Simulation summary

- Ga1 Pd1 V6 in No. 200, (100) surface: r2SCAN O adsorption energy (r2SCAN) -2.705 eV
- Y4Ni3Ir in Pmm2: r2SCAN bulk modulus B 88 GPa
- N1 Sc2 Zn1 in No. 194: r2SCAN+rVV10 bulk modulus B 108 GPa
- Pd20 Te7 in No. 148: RPBE (remark: +0.95 eV on another face) adsorption energy of OH calculated with the RPBE functional 0.60 eV
- Nb5 Ta2 Ti5 in No. 12: r2SCAN (remark: the magnetic order is undecided) maximum local magnetic moment 0.52 μB, magnetic polarization J 0.00 T, modulus of the electron spin polarization P(E_F) 0.00 %, energy advantage of parallel spin alignment over the best alternative arrangement -1 meV per magnetic atom
- Na2 Se3 Sn1 in No. 9, (110) surface: r2SCAN+rVV10 E_surf 0.32 J/m2
- Nb8 O24 Sr5 in No. 221: r2SCAN ΔE_f -3.10 eV per atom
- Au1 Be7 Cd32 Te40 in No. 82: r2SCAN+rVV10 volume 31.9 Å³/atom
- Al2Te3 in Cc: HSE06 calculated smallest valence-to-conduction band separation at the same k-point 2.31 eV, calculated band gap including spin-orbit coupling 2.00 eV [observed: Al2Te3 (hexagonal, P63mc): band gap 2.2 eV; Al2Te3 (phase not stated): band gap 2.4 eV]
- Sc4Bi3 in I-43d: r2SCAN+rVV10 volume 24.9 Å³/atom
- Ga2 O7 Si2 in No. 15: r2SCAN ΔE_f -2.57 eV per atom
- Tm2OS2 in P21/c: r2SCAN (remark: 4f moments left out) magnetization M 0.00 μB/atom